First-principles data

[r²SCAN] Nb₄GaSnC₂ (space group P6̄m2, No. 187): colour CIELAB (L*) = 75, colour CIELAB (a*) = 1, colour CIELAB (b*) = -2, colour CIELAB (C*) = 2